Simulation summary

formula & space group & functional & result \\
\hline
C12H12N4O7 & P21 & r2SCAN with spin–orbit coupling & r2SCAN+SOC band gap 2.30 eV \\
LaY2HfN4 & P2/m & r²SCAN & volume per atom 14.6 A^3/atom \\
MoPt2GeSi2 & Pmc21 & r²SCAN & worst-axis resistivity scaling figure of merit ρ_0 × λ 50.2 ×10⁻¹⁶ Ω m² \\
W3O8 & Cmmm & r2SCAN+U & small-sphere absorption in water over the 400–700 nm range 3.4 μm²/μm³; small-sphere absorption in water over the 700–1350 nm range 19 μm²/μm³ \\